Simulation summary

ωB97M-V//ωB97X-D3(BJ) run on gas-phase abstraction Cu(P(CH3)3)(acac) + CH3 → Cu(P(CH2)(CH3)2)(acac) + CH4, acac: acetylacetonate (remark: this method missed its lab check on activation energies) finished: ΔH‡ (298 K, doublet path, vs. separated reactants) = 45.2 kJ/mol